{"formula": "2H-WTe2", "sg": "P63/mmc", "case": "freestanding sheet, 1-layer-thick film", "xc": "rev-vdW-DF2", "electron affinity [eV]": 3.79}
{"formula": "Ru2RhAl3 (10-10)", "sg": "P-3m1", "case": "14.6 Å thick layer", "xc": "DFT-HSE06", "work function [eV]": 4.44}
{"formula": "Hf3ZrRh2", "sg": "P4mm", "case": "Ta atom occupying a Hf lattice site (Ta_Hf) (next to 5 Hf, 4 Rh and 4 Zr), 1 out of 12", "xc": "GAM", "density of states within about 0.4 eV of the Fermi level [states/eV per atom]": 0.789}
{"formula": "MgRuSi4", "sg": "Fmmm", "xc": "DFT-HSE06", "density of states within about 0.4 eV of the Fermi level [states/eV per atom]": 0.120}